Simulation summary

- SrCo2O4 in No. 11, calculated at 300 K: r2SCAN+U median velocity of phonons carrying heat along the worst-conducting direction 2.5 km s⁻¹, median relaxation time τ of the heat carriers in the most thermally resistive direction 29 ps
- CsNdZnTe3 in Cmcm, at 300 K: r2SCAN+rVV10 median group velocity of heat-carrying phonons along the direction of highest thermal conductivity 1.2 km s⁻¹, κ-weighted median phonon lifetime for transport along the most conductive direction 9.9 ps
- InCrSe3 in No. 62, calculated at 300 K: r2SCAN+rVV10 median velocity of phonons carrying heat along the worst-conducting direction 1.3 km s⁻¹, median relaxation time τ of the heat carriers in the most thermally resistive direction 79 ps
- NaHoSe2 in No. 166, calculated at 300 K: r2SCAN+rVV10 median group velocity of heat-carrying phonons along the direction of highest thermal conductivity 1.4 km s⁻¹, κ-weighted median phonon lifetime for transport along the most conductive direction 12 ps
- KEuSiS4 in P21, at 300 K: r2SCAN meta-GGA median velocity of phonons carrying heat along the worst-conducting direction 1.2 km s⁻¹, median relaxation time τ of the heat carriers in the most thermally resistive direction 14 ps
- ScGaS3 in No. 62, calculated at 300 K: r2SCAN meta-GGA median group velocity of heat-carrying phonons along the direction of highest thermal conductivity 2.2 km s⁻¹, κ-weighted median phonon lifetime for transport along the most conductive direction 25 ps
- manganese(II) metaphosphate (MnP2O6) in No. 15, calculated at 600 K: r2SCAN+U median group velocity of heat-carrying phonons along the direction of highest thermal conductivity 2.6 km s⁻¹, κ-weighted median phonon lifetime for transport along the most conductive direction 0.47 ps
- RbCuO2 in No. 63, calculated at 300 K: r2SCAN meta-GGA median group velocity of heat-carrying phonons along the direction of highest thermal conductivity 4.1 km s⁻¹, κ-weighted median phonon lifetime for transport along the most conductive direction 1.3 ps
- La2Pd2AsPO2 in P4mm, at 600 K: r2SCAN meta-GGA median velocity of phonons carrying heat along the worst-conducting direction 2.0 km s⁻¹, median relaxation time τ of the heat carriers in the most thermally resistive direction 9.9 ps
- BiAlO3 in No. 54, calculated at 600 K: r2SCAN meta-GGA median group velocity of heat-carrying phonons along the direction of highest thermal conductivity 2.0 km s⁻¹, κ-weighted median phonon lifetime for transport along the most conductive direction 2.7 ps
- Sr2YAlS5 in No. 36, calculated at 300 K: r2SCAN meta-GGA median velocity of phonons carrying heat along the worst-conducting direction 2.2 km s⁻¹, median relaxation time τ of the heat carriers in the most thermally resistive direction 16 ps
- Ba2Ag(BO3)2 in No. 12, calculated at 300 K: r2SCAN meta-GGA median velocity of phonons carrying heat along the worst-conducting direction 1.4 km s⁻¹, median relaxation time τ of the heat carriers in the most thermally resistive direction 7.8 ps
- AuRhSnS3 in No. 63, calculated at 300 K: r2SCAN meta-GGA median group velocity of heat-carrying phonons along the direction of highest thermal conductivity 2.0 km s⁻¹, κ-weighted median phonon lifetime for transport along the most conductive direction 2.4 ps
- tantalum tetrachloride (TaCl4) in No. 12, calculated at 600 K: r2SCAN+rVV10 median group velocity of heat-carrying phonons along the direction of highest thermal conductivity 2.6 km s⁻¹, κ-weighted median phonon lifetime for transport along the most conductive direction 2.9 ps
- NaBeSb in No. 194, calculated at 600 K: r2SCAN meta-GGA median velocity of phonons carrying heat along the worst-conducting direction 1.7 km s⁻¹, median relaxation time τ of the heat carriers in the most thermally resistive direction 4.9 ps
- MnSbS2Br in No. 12, calculated at 300 K: r2SCAN+rVV10 median velocity of phonons carrying heat along the worst-conducting direction 1.3 km s⁻¹, median relaxation time τ of the heat carriers in the most thermally resistive direction 15 ps